Simulation summary

Crystal  Case  Method  Remark  Vertical transition energy for radiative electron capture, initial charge state 0 [eV]  Vertical photoionization energy for electron emission from charge state -1 [eV]
monoclinic hafnium oxide  Pd_Hf, μ_tot(q = 0) = 0 μB, μ_tot(q = -1) = 1 μB  HISS  such values missed their lab check  2.52  5.23